First-principles data

## Ti0.9Al0.1O1.95 on top of GaN
dielectric-dependent PBE0 results
remark: a learned potential made the glass
theoretical electronic band gap of the insulating layer: 4.75 eV

## Zr2Ni(101) [I4/mcm]/K3OI(100) [Pm-3m] interface
r²SCAN+rVV10 results
shortest nearest-neighbour distance across the interface: 1.94 Å
interface dipole potential: 2.93 eV

## Rb2PtCl6(111) [Fm-3m] with a Rh(111) [Fm-3m] overlayer
r²SCAN+rVV10 with HSE06 band edges results
remark: this method failed a lab check: a barrier's change between two metals on one substrate
n-type Schottky barrier: 0.458 eV
p-type Schottky barrier: 2.56 eV

## Pnma Ni2Si(101) on R-3m Bi2GeTe4(0001)
r²SCAN+rVV10 results
shortest nearest-neighbour distance across the interface: 2.46 Å
interface dipole potential: 0.268 eV

## YNiOs [Imma]
r²SCAN results
shear modulus: 64 GPa
Young's modulus: 170 GPa

## SrPd5(10-10) [P6/mmm]/SiC(110) [F-43m] interface
r²SCAN+rVV10 results
shortest nearest-neighbour distance across the interface: 2.13 Å
interface dipole potential: 0.0888 eV

## AlBa on amorphous Al2O3
r²SCAN with HSE06 band edges results
remark: a learned potential made the glass; doubtful
p-type Schottky barrier: 5.10 eV

## Ba3Nb2O8(0001) [R-3m]/Ba3As2O8(0001) [R-3m] interface
r²SCAN+rVV10 results
work of separation per unit area: 1.49 J m-2
shortest nearest-neighbour distance across the interface: 2.76 Å
interface dipole potential: -0.341 eV

## ZrSi2(010) [Cmcm]/AuSn(0001) [P6_3/mmc] interface, coincidence cell 2
r²SCAN+rVV10 results
shortest nearest-neighbour distance across the interface: 2.49 Å

## BaMg2Sb2(0001) [P-3m1] on BaTiO3(100) [P4mm], coincidence cell 2
r²SCAN+rVV10 with HSE06 band edges results
VBM of BaMg2Sb2 relative to BaTiO3: 3.20 eV
CBM of BaMg2Sb2 relative to BaTiO3: 1.08 eV

## β-Al1.25In0.25Ga0.5O3/β-(Al0.375Ga0.625)2O3 heterojunction on β-Ga2O3(−201)
a dielectric-dependent hybrid + spin-orbit coupling results
remark: this method failed a lab check: barrier for holes
VBM of β-Al1.25In0.25Ga0.5O3 relative to β-(Al0.375Ga0.625)2O3: -0.0222 eV

## GaSb/CdMgSe (81.25% Cd) heterojunction on GaSb(110)
HSE06 + spin-orbit coupling results
remark: this method failed a lab check: barrier for electrons
CBM of Cd0.8125Mg0.1875Se relative to GaSb: -0.515 eV